Calculated properties

Formula, Symmetry, Case, Theory, Remark, Energy relative to the Fm-3m order [meV/atom]
AgSbH6, P4/mmm, P4/mmm order with 33% unlike pairs, MS2, doubtful: it includes the strain energy of another functional's geometry, 86.40